Computed values

formula	symmetry	system	theory	workfunction [eV]	lab value
Ti2TaAu2B4	P-3m1	(0001) surface	DFT (r2SCAN)	4.1	-
Hf12N13	I4/m	(001) surface	DFT (r2SCAN)	2.1	-
Mg11V10O21	P-3m1	(0001) surface	DFT (r2SCAN)	5.2	-
tetragonal Sc2Y2O	P4/mmm	(111) facet	r²SCAN+rVV10	3.7	-
Cs	Im-3m	(211) surface	r²SCAN+rVV10	2.0	Cs (Im-3m): work function 2.14 eV (thermionic)
rhombohedral La4KTe5	R-3m	(0001) facet	r²SCAN+rVV10	1.0	-
cubic Pd6FeLa2	Fm-3m	(311) facet	DFT (r2SCAN)	3.7	-
monoclinic RhTm2Ge2	C2/m	(20-1) facet	DFT (r2SCAN)	3.1	-
orthorhombic Ga8Pd3Tm3	Immm	(110) facet	DFT (r2SCAN)	3.7	-
orthorhombic HgAgZr4Hf2	Pmmm	(012) facet	r²SCAN+rVV10	3.9	-
trigonal ThLa2	P-3m1	(0001) facet	r²SCAN+rVV10	3.5	-
orthorhombic SnIrRh2MgGe	Pnma	(210) facet	DFT (r2SCAN)	4.5	-
orthorhombic Ni5Si	Cmmm	(151) facet	DFT (r2SCAN)	4.8	-
monoclinic FeSi	C2/m	(31-2) facet	DFT (r2SCAN)	4.7	-
hexagonal Ga2Ni3Ge	P6/mmm	(0001) facet, alternative termination, non-spin-polarized	DFT (r2SCAN)	4.5	-
TaRuSi	Pnma	(112) surface	DFT (r2SCAN)	4.6	-
rhombohedral Th2GeAs	R-3m	(10-14) facet	DFT (r2SCAN)	3.2	-
triclinic PdRbCsGe2	P-1	(011) facet	r²SCAN+rVV10	1.5	-
tetragonal W2Lu5N5	I4/mmm	(110) facet	DFT (r2SCAN)	3.2	-
hexagonal Ti2BN	P6_3/mmc	(10-12) facet	DFT (r2SCAN)	3.8	-
hexagonal Ir3Os3Re	P6_3/m	(12-31) facet	DFT (r2SCAN)	5.3	-
Ta10Ni2Rh3	Pnnm	(100) surface, no spin	DFT (r2SCAN)	4.4	-
trigonal Co7Ti4Ge	P-3m1	(0001) facet	DFT (r2SCAN)	4.0	-
Ni5Si4	P21/m	(010) surface, no spin	DFT (r2SCAN)	4.7	-